DFT results

Compound; Space group; System; Theory; Remark; Result
clean Si(001)-(2×1); -; reaction GeH3CH3(g) → GeH2CH3* + H* (dissociative adsorption) at facing atoms of two dimer rows (bare Si and bare Si), in-plane supercell area 2.36 nm²; HSE06-D3(BJ)//r2SCAN+rVV10; not checked against measurements; adsorption energy of the reactant before it reacts (negative values mean binding) -0.79 eV
W replacing Ti at the coherent interface between C54-TiSi₂(001) and O-terminated α-quartz SiO₂(0001); -; solute on the Ti sublattice 1.3 Å from the interface plane, one solute atom per 0.59 nm² of interface, 1:1 surface-cell coincidence, in-plane rotation of 0.1°, in-plane strains of -2.9% and -3.4% in SiO₂, a the shortest and c the longest lattice vector; DFT (r2SCAN); "not checked against measurements; an idealized interface, with no sites tried inside the SiO2"; impurity segregation energy with respect to a substitutional lattice site in bulk TiSi₂ (negative if bound) 0.41 eV
the aqueous cleavage of the Ta-O bond of TaO(OH)2-OTaO(OH)2 (a cluster model of Ta2O5) by HF2⁻; -; no further explicit waters, etchant at 1 mol/L, a path on which the metal first binds the new group; ωB97M-V/SMD//B3LYP-D4; "this method missed its lab check; rough, as its top isn't a saddle; the metal has fewer neighbors than in many solids, so may react far more easily than its film; the metal may hold too few waters; with so few waters the barrier may be far off; ωB97M-V's barriers on metals are below measured ones; forms with a further bridge, which can be much lower, were left out"; "ΔE‡_elec(gas) contribution to ΔG‡ (25 °C) 39.5 kJ/mol; continuum solvation contribution to ΔG‡ at 25 °C 19.1 kJ/mol; ΔZPE term of the free-energy barrier ΔG‡ at 25 °C -5.8 kJ/mol; ΔH_therm contribution to ΔG‡(25 °C) -1.1 kJ/mol; entropic contribution (−TΔS‡) to the Gibbs free energy of activation at 25 °C 0.1 kJ/mol"
cubic yttrium oxide; Ia3̄; F_O–Hf_Y center, charge -2, spin 1, on the Y site with 6 O at a mean 2.28 Å, about C1 symmetry, nucleus: O with 4 Y at 2.21 to 2.32 Å, 2.23 Å from the atom with the most spin; DD-PBE0 on HSE06 geometries; -; "¹⁷O hyperfine coupling (A_xx + A_yy + A_zz)/3 -8.36 MHz; anisotropic ¹⁷O hyperfine coupling constant b (A∥ = a + 2b) -1.91 MHz; oxygen-17 quadrupole coupling constant (QCC) 0.96 MHz; Voronoi spin population of the atom 0.069 electrons"
amorphous InGaZnO₄ surface with OH at an areal density of 6.9 nm⁻²; -; "surface O atom (bonded to Ga, and to Sn of the adsorbate; 0.7 Å above the adsorbate-free surface's top heavy atom) beside the adsorbed product of the step O-H* + O-Sn(NMe2)3* → (O)2Sn(NMe2)2* + HNMe2 (earlier: Sn(NMe2)4 binds at O-H and loses NMe2 as HNMe2), coverage = 0.86/nm2"; r2SCAN ΔSCF on r2SCAN+rVV10 geometries; "its lab check passed, but had no case like this; one small patch, and a learned potential made the glass; the surface is metastable, as it has a lower form; the product may have lower forms"; "O 1s binding energy (referenced to the vacuum level of the adsorbate-free surface, calibrated to one measured line) 534.64 eV; binding energy offset of the oxygen 1s photoemission peak from the substrate's own peak 0.09 eV; initial-state component of the O 1s binding energy shift with respect to the substrate line -0.22 eV; final-state relaxation term in BE(O 1s) − BE(substrate O 1s) 0.31 eV"
the gas-phase dissociative ionization e⁻ + SnMe(NMe2)2 → SnMe(NMe2) + NMe2⁺ (rearranged) + 2 e⁻; -; -; B2GP-PLYP-D3(BJ)//ωB97X-D3(BJ); not checked against measurements; 0 K thermochemical limit for the reaction 6.74 eV
fluorine interstitial near the heterointerface of an amorphous SiO₂ film on amorphous InGaZnO₄; -; 1.7 Å into the amorphous InGaZnO4 from interface 2, bonded to 1 Ga + 1 Zn at charge +1, bonded to 1 In + 1 Zn at charge -1, Fermi level at the VBM of amorphous InGaZnO4, against F2 molecules; hybrid DFT (HSE06); "one site in one model; its depth differs with its charge; not checked against measurements"; E_form(q = -1) -0.14 eV
(101̄0) slab in vacuum with 6 cation layers cleaved from bulk wurtzite AlN (space group P6_3mc); -; 3×2 cell, bare, 1 Y_Al per 92 Å² cell, dopants in the outermost cation layer; r2SCAN on r2SCAN+rVV10 geometries; not checked against measurements; "solution energy (taking up rock-salt YN and giving off wurtzite AlN) -0.206 eV per Y; change in E_vac(dopant side) − E_vac(far side) due to doping -0.88 eV"
Pt(111)/w-Al₀.₆₇Sc₀.₃₃N(0001)/Pt(111) capacitor in short circuit; -; 8 cation planes thick, ordered alloy with zigzag chains of the rarer cation, fcc Pt strained to fit the film, abrupt single-domain model, polarized from bottom to top, with one added N atom in the layer of cation plane 5 from the bottom, one per 55 Å², neutral cell, planes counted from the interface that the polarization points away from; r2SCAN+rVV10; not checked against measurements; "out-of-plane polar offset Δz(cation–anion) at cation plane 1 0.46 angstrom; out-of-plane polar offset Δz(cation–anion) at cation plane 2 0.54 angstrom; out-of-plane polar offset Δz(cation–anion) at cation plane 3 0.54 angstrom; out-of-plane polar offset Δz(cation–anion) at cation plane 4 0.55 angstrom; out-of-plane polar offset Δz(cation–anion) at cation plane 5 0.52 angstrom; out-of-plane polar offset Δz(cation–anion) at cation plane 6 0.47 angstrom"
amorphous gallium-zinc oxide (5:1 Ga:Zn); -; "O atom (of a hydroxyl; neighbours Ga at 1.86 Å (which has 5 O), Ga at 1.94 Å (5 O); H at 0.997 Å; 1.0 Å from the defect) at interstitial H (charge +1; as a hydroxyl; nearest metals Ga at 2.3 Å, Ga at 2.3 Å, Ga at 2.5 Å, Ga at 3.3 Å and Ga at 3.3 Å)"; HSE06 on r2SCAN geometries; "such values missed their lab check; a learned potential made the glass"; "NQCC C_Q for ¹⁷O 6.82 MHz; quadrupolar asymmetry 0.47"
amorphous In-Ga-Zn-O (In:Ga:Zn = 4:1:1); -; "O atom (bonded to 3 In and 1 Ga; 3.34 Å from the defect) at interstitial H (charge -1; as a hydroxyl; nearest metals In at 2.6 Å, In at 2.7 Å, In at 2.7 Å, In at 3.0 Å and In at 3.1 Å)"; DFT (r2SCAN); "not checked against measurements; a learned potential made the glass; it may ionize in a larger cell; metals trap two of the electrons, and in HSE06 such forms are almost never as stable as charge +1; without the cell's charged background, about 0.2 eV higher per unit of positive charge; with the core hole its sign may differ"; "O 1s BE shift (initial state only) vs. mean O BE of the defect-free film -0.07 eV; change in the atom's initial-state O 1s binding energy on introducing the defect 0.04 eV"
clean Co(0001); -; "Cl atom (in BCl2; bonded to B, and to Co of the surface; one of 2 alike) of the adsorbed product of the step BCl3 → BCl2* + Cl*, coverage = 1.19/nm2"; PBEsol ΔSCF on r2SCAN+rVV10 geometries; "its lab check passed, but had no case like this; the product may have lower forms"; BE(Cl 2p3/2) relative to the Fermi edge with single-line experimental calibration 199.12 eV
clean Re(0001); -; ordered monolayer of the carboxylic acid C11H5F17O2 (R-COOH → RCOO* + ½ H2, R = 1H,1H,2H,2H-perfluorodecyl), 3.05 molecules per square nanometre, with 1 in the computational cell; rev-vdW-DF2; "this kind of calculation missed its lab check; such tilts were far too large"; chain tilt with respect to the substrate normal 46 °
Mg_6 cluster on the clean TaC(100) surface; -; most stable configuration found, no reaction with the surface; r2SCAN+rVV10; "this method missed its lab check; a larger cell may hold a lower, longer shape"; "E_b = [n E_adatom/slab − E_cluster/slab − (n − 1) E_slab]/n 0.71 eV; energy required to detach a single atom from the cluster onto the bare surface as an isolated adatom 1.25 eV; excess energy per atom relative to the bulk metal -0.18 eV; average binding energy per atom of the supported cluster, free-atom reference (positive = bound) 1.99 eV; energy cost of dividing into two surface-bound clusters with 4 and 2 atoms 1.11 eV; energy cost of dividing into two surface-bound clusters with 3 and 3 atoms 1.25 eV"
perovskite (BaTiO₃)_8 containing 1 substitutional Pb at Ba positions; -; relaxed to zero stress, R3m symmetry, referred to the pseudocubic cell with a ≤ b ≤ c; DFT (LDA); "not checked against measurements; the cell is polar, so this may be a frozen ferroelectric's response; includes local shifts around the defects"; ionic dipole moment per unit volume from formal charges 19.6 μC/cm²
bixbyite indium oxide; -; C_O–Ga_In center, charge +3, spin 1/2, on the In site with 6 O at a mean 2.19 Å, about C1 symmetry, nucleus: O with 4 In at 2.13 to 2.34 Å, 2.13 Å from the atom with the most spin; hybrid DFT (HSE06); probably depends on the cell's size; "¹⁷O hyperfine coupling (A_xx + A_yy + A_zz)/3 -77.2 MHz; anisotropic ¹⁷O hyperfine coupling constant b (A∥ = a + 2b) -3.63 MHz; oxygen-17 quadrupole coupling constant (QCC) 3.17 MHz; η_EFG 0.21; Voronoi spin population of the atom 0.038 electrons; PAW-sphere s spin population of the atom 0.008 electrons"
amorphous gallium-zinc oxide (2:1 Ga:Zn); -; "O atom (bonded to 3 Zn; to 1 Ga and 3 Zn without the defect; 2.87 Å from the defect) at an O vacancy with one H 3.0 Å away (charge -1; as H on metal; the missing O was bonded to 2 Ga and 2 Zn; the metals nearest to the vacant site are Ga at 1.1 Å, Ga at 1.7 Å, Zn at 2.5 Å, Ga at 3.2 Å and Zn at 3.4 Å)"; DFT (r2SCAN); "such values missed their lab check; a learned potential made the glass; metals trap two of the electrons; includes a lasting rearrangement of the glass"; "NQCC C_Q for ¹⁷O 3.93 MHz; quadrupolar asymmetry 0.09"
(0001) face of beta-Si₃N₄ bearing 6.0 chlorine atoms and 6.0 NH per square nanometer; -; etch step Cl2(g) → Cl (near the surface, with no covalent bond to it) + Cl (on the site's own Si), with the surface's Si-Cl parted, which frees Cl, where Cl isn't free, but shares its unpaired electron with Cl, 2.6 Å away (the first reaction of Cl2 near the Si-N back bond (to *N) of (*N)2(*NH)SiCl), 1.50 nm² slab cell; HSE06-D3(BJ)//r2SCAN+rVV10; "r2SCAN+rVV10 missed its lab check on barriers; a spin crossing wasn't calculated; another bond may react more easily; its electronic state is in doubt"; "activation barrier relative to the adsorbed state 3.43 eV; ΔE_TS (relative to the separated reactants) 3.20 eV; E_a,rev 1.13 eV; maximum energy climb along the reaction path, from any state to a later one 3.43 eV"
amorphous In-Ga-Zn oxide (In:Ga:Zn = 5:1:6); -; 30 In atoms, defect-free, quenched sample 6; LAK on r2SCAN geometries; "such values missed their lab check, which had only other elements; a learned potential made the glass"; "average absolute nuclear quadrupole coupling constant C_Q of ¹¹⁵In across all sites 190 MHz; average absolute ¹¹⁵In NQCC (C_Q) across the 17 sites bonded to 5 O atoms 207 MHz; average absolute ¹¹⁵In NQCC (C_Q) across the 13 sites bonded to 6 O atoms 167 MHz"
BeCu(100) surface; Pm3̄m; slab thickness 16.0 Å, surface cell 1×1, ions relaxed, plane spacing d = 1.34 Å at the cut, as-cut terminations Cu and Be, Cu side, Cu atom nearest the vacuum; DFT (r2SCAN); -; "outward relaxation relative to the bulk-terminated position -0.05 angstrom; in-plane shift Δr_∥ from the bulk lattice site 0.00 angstrom; q_Bader -0.75 e; shortest Cu-Be interatomic distance 2.283 angstrom"
RhSi; Pnma; Be migration by the vacancy mechanism, on Si's site, paired with a vacancy of Si, axes b < a < c; optB86b-vdW on r2SCAN geometries; the same calculation in r2SCAN missed its lab check; Q at fixed vacancy concentration 0.73 eV
amorphous In-Ga-Zn-O (In:Ga:Zn = 5:1:3); -; "O atom (of a hydroxyl; neighbours In at 2.12 Å (which has 5 O), In at 2.25 Å (6 O), In at 2.44 Å (6 O); H at 1.042 Å; 1.04 Å from the defect) at interstitial H (charge +1; as a hydroxyl; nearest metals In at 2.6 Å, In at 2.6 Å, In at 2.7 Å, In at 2.7 Å and In at 2.8 Å), broadening width 1 eV, energies corrected to reproduce the experimental peak in ZnO"; r2SCAN with a full core hole; "such values missed their lab check; a learned potential made the glass"; "oxygen K-edge XAS onset (0.25 Mb cross-section threshold) 532.39 eV; E_centroid (O K-edge XAS, 528–548 eV) 539.65 eV; 1st peak energy in O K-XANES (of 4 peaks) 533.5 eV; energy position of oxygen K-edge XANES peak 2 of 4 537.8 eV; O K-edge XANES peak position (peak 3 of 4) 540.5 eV; X-ray absorption peak energy E_p (O K edge, 4th of 4 peaks) 545.6 eV"
Cl loss from adsorbed SiHCl₃ to give SiHCl₂* and Cl* on the Ni/Si termination of NiSi(111) after preadsorption of 8.6 CO/nm²; -; slab cell with a surface area of 1.16 nm²; harmonic transition-state theory on RPBE//rev-vdW-DF2; "the surface itself rearranges; the barrier may be too high, as the path starts above the reactants' lowest state; the layer rearranges into a higher form than its reference, and a lower one may exist; further bonds break past the saddle; the reactant is unbound in this method, so this means little"; "log10 of the forward rate coefficient in s⁻¹ at 200 °C -21.8; log10 of the forward rate coefficient in s⁻¹ at 300 °C -15.8; log10 of the forward rate coefficient in s⁻¹ at 400 °C -11.6"
C; Fd-3m; S on C's site next to S on C's site, charge +1, spin 1/2, about C2h symmetry, nucleus: S with 3 C at 1.67 to 1.73 Å and 1 S at 1.70 Å, part of the defect and with the most spin, mean of 2 alike; r2SCAN on HSE06 geometries; the isotropic part lacks core polarization; "³³S Fermi contact hyperfine coupling -5.59 MHz; dipolar part T of the ³³S hyperfine tensor (A∥ = A_iso + 2T) 8.25 MHz"